At the r2SCAN meta-GGA level, AgTa2F11 [Ibam] shows a nearest neighbours (Ta–F) of 1.89 Å and a nearest neighbours (Ag–F) of 2.44 Å. According to r²SCAN+U, Co3NbO8 [Cc] has a nearest neighbours (Co–O) of 1.83 Å and a nearest neighbours (Nb–O) of 1.87 Å. At the r2SCAN meta-GGA level, Rb2Ca2(SO4)3 [P213] shows a nearest neighbours (S–O) of 1.47 Å, a nearest neighbours (Ca–O) of 2.30 Å and a nearest neighbours (Rb–O) of 3.04 Å. According to r²SCAN+rVV10, CsK2CaBr5 [Immm] has a nearest neighbours (Ca–Br) of 2.73 Å, a nearest neighbours (K–Br) of 3.21 Å and a nearest neighbours (Cs–Br) of 3.95 Å. According to r²SCAN+rVV10, Y2OI3 [C2/m] has a nearest neighbours (Y–O) of 2.22 Å and a nearest neighbours (Y–I) of 3.05 Å. At the r2SCAN meta-GGA level, Sc3FePd12 [P4/mmm] shows a nearest neighbours (Fe–Pd) of 2.72 Å, a nearest neighbours (Pd–Pd) of 2.72 Å and a nearest neighbours (Sc–Pd) of 2.79 Å. At the r2SCAN meta-GGA level, Ba8Bi4O17 [I4mm] shows a nearest neighbours (Bi–O) of 2.03 Å and a nearest neighbours (Ba–O) of 2.44 Å. According to r²SCAN+rVV10, K2Tl3NpS6 [C2/m] has a nearest neighbours (Np–S) of 2.49 Å, a nearest neighbours (Tl–S) of 2.96 Å and a nearest neighbours (K–S) of 3.10 Å. At the r²SCAN+U level, Ba2GaUO6 [Fm-3m] shows a nearest neighbours (Ga–O) of 2.02 Å, a nearest neighbours (U–O) of 2.15 Å and a nearest neighbours (Ba–O) of 2.95 Å. At the r2SCAN meta-GGA level, ZrNbFe4 [P-3m1] shows a nearest neighbours (Fe–Fe) of 2.46 Å, a nearest neighbours (Nb–Fe) of 2.80 Å and a nearest neighbours (Zr–Fe) of 2.91 Å. At the r²SCAN+U level, FeSnSbO6 [P-31c] shows a nearest neighbours (Sb–O) of 1.99 Å, a nearest neighbours (Sn–O) of 2.06 Å and a nearest neighbours (Fe–O) of 2.08 Å. At the r2SCAN meta-GGA level, SrY4S5 [C2/m] shows a nearest neighbours (Y–S) of 2.72 Å and a nearest neighbours (Sr–S) of 2.87 Å. According to r²SCAN+U, K2PuTa2O7 [I4/mmm] has a nearest neighbours (Ta–O) of 1.85 Å, a nearest neighbours (Pu–O) of 2.71 Å and a nearest neighbours (K–O) of 2.72 Å. According to r2SCAN meta-GGA, La4Y3ScS8 [R-3m] has a nearest neighbours (Sc–S) of 2.69 Å, a nearest neighbours (Y–S) of 2.75 Å and a nearest neighbours (La–S) of 2.92 Å. At the r2SCAN meta-GGA level, SrPdCuAl [R3m] shows a nearest neighbours (Pd–Al) of 2.53 Å, a nearest neighbours (Cu–Al) of 2.54 Å and a nearest neighbours (Sr–Cu) of 3.05 Å. According to r2SCAN meta-GGA, La3NiGa3Sn2 [P-62m] has a nearest neighbours (Ni–Ga) of 2.75 Å, a nearest neighbours (La–Ni) of 2.83 Å and a nearest neighbours (Ga–Sn) of 3.08 Å. At the r2SCAN meta-GGA level, Y5Ru4Ga [P4/mmm] shows a nearest neighbours (Y–Ru) of 2.90 Å and a nearest neighbours (Y–Ga) of 3.08 Å. According to r²SCAN+rVV10, Rb2Pd3ThS6 [Fmmm] has a nearest neighbours (Pd–S) of 2.35 Å, a nearest neighbours (Th–S) of 2.80 Å and a nearest neighbours (Rb–S) of 3.28 Å. At the r2SCAN meta-GGA level, BaAcGa3O7 [Cmm2] shows a nearest neighbours (Ga–O) of 1.80 Å, a nearest neighbours (Ac–O) of 2.45 Å and a nearest neighbours (Ba–O) of 2.69 Å. According to r2SCAN meta-GGA, KCdP3O9 [P-6c2] has a nearest neighbours (P–O) of 1.49 Å, a nearest neighbours (Cd–O) of 2.28 Å and a nearest neighbours (K–O) of 2.77 Å. At the r²SCAN+rVV10 level, Y2As [Pnma] shows a nearest neighbours (Y–As) of 2.86 Å. According to r2SCAN meta-GGA, CuMn4AlSe8 [F-43m] has a nearest neighbours (Cu–Se) of 2.39 Å, a nearest neighbours (Al–Se) of 2.41 Å and a nearest neighbours (Mn–Se) of 2.56 Å. At the r²SCAN+rVV10 level, (NH4)2Se2 [Amm2] shows a nearest neighbours (N–H) of 1.03 Å and a nearest neighbours (Se–Se) of 2.43 Å. At the r²SCAN+rVV10 level, Rb2CeSnTe4 [P2/m] shows a nearest neighbours (Sn–Te) of 3.12 Å, a nearest neighbours (Ce–Te) of 3.16 Å and a nearest neighbours (Rb–Te) of 3.62 Å.